Simulation summary

crystal & symmetry & case & theory & remark & result \\
\hline
In2IrBa & Cmcm, #63 & - & r2SCAN+SOC & doubtful: it includes the strain energy of another functional's geometry & heat of formation -0.5 eV per atom \\
Cu7Ag3 & P4mm, #99 & (110) surface plane, 5.8 Å film & DFT-PBEsol & doubtful & DOS within ~0.2 eV of EF 0.301 states/eV per atom \\
Au3Na2KP2 & R-3m, #166 & - & DFT-r2SCAN & - & volume per atom 23 Å³ per atom \\
Ti5C3P2 & R-3m, #166 & point defect V_Ti^× (site 2 of 3), 40-atom cell & DFT-r2SCAN & - & average outward breathing displacement of the defect's nearest neighbours 0.111 Å; maximum change in position of a host atom 0.111 Å \\
Sr2NiZn2P3 & P63/mmc & Ba substituting for Sr, 1 in 12 & DFT-r2SCAN & doubtful & spin polarization near the Fermi level -22.77 %; net μ_spin per cell 1.812 μ_B \\
Al6CuAg & Fm-3m, #225 & point defect Pt_Cu, 1 in 4 & DFT-PBEsol & - & substitution energy -1.7 eV \\
Ni2Ti4O & Fd-3m, #227 & - & r2SCAN+rVV10 & - & DOS within ~0.4 eV of EF 0.758 states/eV per atom; spin polarization near the Fermi level 20.99 %; largest atomic spin magnetic moment 0.445 μ_B \\
CoMnO4 & Imma, #74 & - & DFT-PBEsol & - & total magnetic moment per atom 0.7 Bohr magnetons per atom \\